Simulation summary

Crystal, Symmetry, Case, Functional, Remark, Result
diamond cubic elemental silicon, -, "F_i-O_i complex, total magnetization (μB): 1 for q = 0, 0 for q = -1, metastable minimum for q = -1", HISS, "one charge is never the lowest (negative U); one charge would lose its carrier to a band; such barriers missed their lab check, and real ones can be far lower", "classical thermal barrier for electron capture from the 1D configuration-coordinate model, starting charge state 0 0.12 eV; Marcus activation energy for electron capture by the defect in charge state 0 0.11 eV"
zincblende cadmium(II) telluride, -, "Ta_Cd defect, total magnetic moment 0 μB for q = +3 and 1 μB for q = +2", HISS, "such barriers missed their lab check, and real ones can be far lower", "classical thermal barrier for electron capture from the 1D configuration-coordinate model, starting charge state +3 1.23 eV; Marcus activation energy for electron capture by the defect in charge state +3 1.34 eV; classical hole capture barrier at charge +2 from the configuration coordinate diagram 0.02 eV; hole capture barrier from Marcus theory (initial charge state +2) 0.02 eV"
cubic scandium(III) oxide, Ia-3, "v_Sc defect, Sc site, CN = 6 (O), d_avg = 2.12 Å, M = 1 μB (q = 0), 0 μB (q = -1)", HSE06, "one charge is never the lowest (negative U); from an extrapolated curve; such barriers missed their lab check, and real ones can be far lower", classical hole capture barrier at charge -1 from the configuration coordinate diagram 0.07 eV
β-gallia, -, "Ti_Ga defect, Ga site, CN = 6 (O), d_avg = 2.00 Å, M = 0 μB (q = +1), 1 μB (q = 0)", DD-r²SCAN, "such barriers missed their lab check, and real ones can be far lower", "classical thermal barrier for electron capture from the 1D configuration-coordinate model, starting charge state +1 0.03 eV; Marcus activation energy for electron capture by the defect in charge state +1 0.04 eV"
hexagonal gallium(III) nitride, -, "Ge_Ga-v_N complex, total magnetic moment 1 μB for q = +1 and 0 μB for q = 0", HISS, "such barriers missed their lab check, and real ones can be far lower", "classical thermal barrier for electron capture from the 1D configuration-coordinate model, starting charge state +1 0.08 eV; Marcus activation energy for electron capture by the defect in charge state +1 0.08 eV; classical hole capture barrier at charge 0 from the configuration coordinate diagram 2.49 eV; hole capture barrier from Marcus theory (initial charge state 0) 2.05 eV"
α-quartz germanium oxide, -, "B_Ge defect, total magnetization (μB): 2 for q = +1, 1 for q = 0, metastable minimum for q = +1", DD-r²SCAN, "the same atoms are lower as another defect; the carrier changes its orbital on the way; from an extrapolated curve; such barriers missed their lab check, and real ones can be far lower", classical hole capture barrier at charge 0 from the configuration coordinate diagram 0.00 eV
C, Fd-3m, "Li on C's site, net spin 2 μB at charge -1 and 1 μB at charge -2", r²SCAN, "the carrier changes its orbital on the way; from an extrapolated curve; such barriers missed their lab check, and real ones can be far lower", "classical thermal barrier for electron capture from the 1D configuration-coordinate model, starting charge state -1 1.95 eV"
β-Si3N4, P63/m, "C on Si's site next to Ti on Si's site, net spin 1 μB at charge -1 and 0 μB at charge -2, in a metastable form at charge -2", HISS, "it has rearranged away from the named sites; a lower electronic state was found; one vibration describes it poorly; such barriers missed their lab check, and real ones can be far lower", "classical thermal barrier for electron capture from the 1D configuration-coordinate model, starting charge state -1 0.03 eV; Marcus activation energy for electron capture by the defect in charge state -1 0.04 eV; hole capture barrier from Marcus theory (initial charge state -2) 1.32 eV"
monoclinic zirconium oxide, P2_1/c, "N_i defect, total magnetization (μB): 0 for q = +1, 1 for q = 0, metastable minimum for q = +1", HISS, "a lower electronic state was found; one charge is never the lowest (negative U); the carrier changes its orbital on the way; one vibration describes it poorly; from an extrapolated curve; such barriers missed their lab check, and real ones can be far lower", "classical thermal barrier for electron capture from the 1D configuration-coordinate model, starting charge state +1 0.41 eV"
4H-SiC, P63mc, "interstitial C next to interstitial O, net spin 0 μB at charge 0 and 1 μB at charge -1, in a metastable form at charge 0", HSE06, "such barriers missed their lab check, and real ones can be far lower", "classical thermal barrier for electron capture from the 1D configuration-coordinate model, starting charge state 0 0.30 eV; Marcus activation energy for electron capture by the defect in charge state 0 0.31 eV; classical hole capture barrier at charge -1 from the configuration coordinate diagram 1.34 eV; hole capture barrier from Marcus theory (initial charge state -1) 1.02 eV"
bixbyite indium sesquioxide, -, "N_O defect, total magnetic moment 1 μB for q = +2 and 0 μB for q = +1", HSE06, "one charge is never the lowest (negative U); the host also self-traps holes; such barriers missed their lab check, and real ones can be far lower", classical hole capture barrier at charge +1 from the configuration coordinate diagram 0.03 eV; hole capture barrier from Marcus theory (initial charge state +1) 0.01 eV
m-hafnium dioxide, -, "C_O-Sn_Hf complex, O sublattice position coordinated by 3 Hf atoms, mean separation 2.08 Å, total spin magnetization 0 μB (charge state +2), 1 μB (charge state +1), metastable state of the +1 defect", r²SCAN, "it has rearranged away from the named sites; one charge is never the lowest (negative U); from an extrapolated curve; such barriers missed their lab check, and real ones can be far lower", "classical thermal barrier for electron capture from the 1D configuration-coordinate model, starting charge state +2 0.01 eV; Marcus activation energy for electron capture by the defect in charge state +2 0.02 eV"
alpha-Al2O3, R-3c, "Ga on Al's site next to a vacancy of O, net spin 1 μB at charge +1 and 0 μB at charge 0", HSE06, "one charge is never the lowest (negative U); such barriers missed their lab check, and real ones can be far lower", "classical thermal barrier for electron capture from the 1D configuration-coordinate model, starting charge state +1 2.25 eV; Marcus activation energy for electron capture by the defect in charge state +1 1.32 eV; classical hole capture barrier at charge 0 from the configuration coordinate diagram 0.40 eV; hole capture barrier from Marcus theory (initial charge state 0) 0.27 eV"
zinc-blende GaSb, F-43m, "vacancy of Ga, net spin 2 μB at charge -1 and 1 μB at charge -2", HISS, "the spin is unsure; from an extrapolated curve; such barriers missed their lab check, and real ones can be far lower", "classical thermal barrier for electron capture from the 1D configuration-coordinate model, starting charge state -1 0.46 eV; classical hole capture barrier at charge -2 from the configuration coordinate diagram 0.33 eV"
anatase (titania), -, "N_O defect, total magnetic moment 1 μB for q = 0 and 0 μB for q = -1", DD-r²SCAN, "one charge is never the lowest (negative U); such barriers missed their lab check, and real ones can be far lower", "classical thermal barrier for electron capture from the 1D configuration-coordinate model, starting charge state 0 0.17 eV; Marcus activation energy for electron capture by the defect in charge state 0 0.17 eV"
tetragonal strontium titanium oxide, -, "Mn_Ti defect, total magnetic moment 4 μB for q = -1 and 5 μB for q = -2", HISS, "the carrier changes its orbital on the way; depends on the cell's size; may include a distortion of the host itself; such barriers missed their lab check, and real ones can be far lower", "classical thermal barrier for electron capture from the 1D configuration-coordinate model, starting charge state -1 0.04 eV; Marcus activation energy for electron capture by the defect in charge state -1 0.04 eV; hole capture barrier from Marcus theory (initial charge state -2) 0.40 eV"
calcium difluoride (CaF2), Fm-3m, "Y_Ca defect, total magnetization (μB): 1 for q = 0, 0 for q = -1, metastable minimum for q = -1", r²SCAN, "one charge is never the lowest (negative U); one charge would lose its carrier to a band; such barriers missed their lab check, and real ones can be far lower", "classical thermal barrier for electron capture from the 1D configuration-coordinate model, starting charge state 0 0.48 eV"
alpha-quartz SiO2, P3221, "Zr on Si's site next to a vacancy of Si, net spin 1 μB at charge -1 and 0 μB at charge -2", DD-r²SCAN, "the same atoms are lower as another defect; it has rearranged away from the named sites; such barriers missed their lab check, and real ones can be far lower", "classical thermal barrier for electron capture from the 1D configuration-coordinate model, starting charge state -1 1.00 eV; Marcus activation energy for electron capture by the defect in charge state -1 0.97 eV"
zincblende indium(III) phosphide, -, "Tc_In defect, total magnetic moment 1 μB for q = +1 and 0 μB for q = 0", HSE06, "from an extrapolated curve; such barriers missed their lab check, and real ones can be far lower", classical hole capture barrier at charge 0 from the configuration coordinate diagram 0.24 eV
wurtzite AlN, P63mc, "Be on Al's site next to a vacancy of N, net spin 0 μB at charge +2 and 1 μB at charge +1", HSE06, "such barriers missed their lab check, and real ones can be far lower", "classical thermal barrier for electron capture from the 1D configuration-coordinate model, starting charge state +2 2.43 eV; Marcus activation energy for electron capture by the defect in charge state +2 1.40 eV; classical hole capture barrier at charge +1 from the configuration coordinate diagram 0.03 eV; hole capture barrier from Marcus theory (initial charge state +1) 0.02 eV"
rutile stannic oxide, P4_2/mnm, "Fe_Sn defect, total magnetic moment 4 μB for q = 0 and 5 μB for q = -1", DD-r²SCAN, "such barriers missed their lab check, and real ones can be far lower", "classical thermal barrier for electron capture from the 1D configuration-coordinate model, starting charge state 0 0.59 eV; Marcus activation energy for electron capture by the defect in charge state 0 1.05 eV; hole capture barrier from Marcus theory (initial charge state -1) 0.02 eV"
hexagonal lanthanum(III) oxide, -, "Ni_La defect, total magnetic moment 5 μB for q = +2 and 4 μB for q = +1", HISS, "the same atoms are lower as another defect; the spin is unsure; the host also self-traps holes; such barriers missed their lab check, and real ones can be far lower", classical hole capture barrier at charge +1 from the configuration coordinate diagram 0.00 eV; hole capture barrier from Marcus theory (initial charge state +1) 0.00 eV
HfSiO4, I41/amd, "Sn on Hf's site, net spin 0 μB at charge 0 and 1 μB at charge -1", r²SCAN, "one charge is never the lowest (negative U); from an extrapolated curve; such barriers missed their lab check, and real ones can be far lower", "classical thermal barrier for electron capture from the 1D configuration-coordinate model, starting charge state 0 0.01 eV"
zincblende gallium(III) phosphide, -, "Pd_Ga defect, total magnetic moment 2 μB for q = +1 and 3 μB for q = 0", HISS, "the spin is unsure; from an extrapolated curve; such barriers missed their lab check, and real ones can be far lower", classical hole capture barrier at charge 0 from the configuration coordinate diagram 0.00 eV
ordered Hf0.5Zr0.5O2, Pc, "Al_Zr-H_i complex, total magnetic moment 1 μB for q = +1 and 0 μB for q = 0", HSE06, "the same atoms are lower as another defect; the host also self-traps holes; from an extrapolated curve; such barriers missed their lab check, and real ones can be far lower", classical hole capture barrier at charge 0 from the configuration coordinate diagram 0.15 eV; hole capture barrier from Marcus theory (initial charge state 0) 0.18 eV
zinc telluride (ZnTe), F-43m, "Sb_Zn defect, total magnetic moment 0 μB for q = +1 and 1 μB for q = 0", r²SCAN, "one vibration describes it poorly; such barriers missed their lab check, and real ones can be far lower", "classical thermal barrier for electron capture from the 1D configuration-coordinate model, starting charge state +1 0.00 eV; Marcus activation energy for electron capture by the defect in charge state +1 0.00 eV"
wurtzite zinc(II) oxide, -, "N_O-H_i complex, total magnetization (μB): 1 for q = +1, 0 for q = 0, metastable minimum for q = +1", HSE06, "such barriers missed their lab check, and real ones can be far lower", "classical thermal barrier for electron capture from the 1D configuration-coordinate model, starting charge state +1 0.64 eV"
rhombohedral lanthanum aluminum oxide, R-3c, "v_La defect, total magnetic moment 3 μB for q = 0 and 2 μB for q = -1", HISS, "the spin is unsure; from an extrapolated curve; such barriers missed their lab check, and real ones can be far lower", "classical thermal barrier for electron capture from the 1D configuration-coordinate model, starting charge state 0 2.15 eV; Marcus activation energy for electron capture by the defect in charge state 0 2.40 eV; classical hole capture barrier at charge -1 from the configuration coordinate diagram 0.02 eV; hole capture barrier from Marcus theory (initial charge state -1) 0.03 eV"